{"formula": "F6 Mg1 Re1", "sg": "R-3", "xc": "HSE", "theoretical band gap [eV]": 4.1}
{"formula": "Ge1 Sb6 Ti10", "sg": "P-31m", "xc": "r²SCAN", "theoretical band gap with spin-orbit coupling [eV]": 0.00}